Simulation summary

| formula | symmetry | method | formation energy from the elements [eV per atom] |
|---|---|---|---|
| Lu6RuO12 | R-3 | r2SCAN | -3.26 |
| Rb3AcBi2Se6 | C2/m | r2SCAN+rVV10 | -1.31 |
| NaYSiS4 | P21 | r2SCAN | -1.56 |
| CrNbMoO6 | C2/c | r2SCAN+U | -2.45 |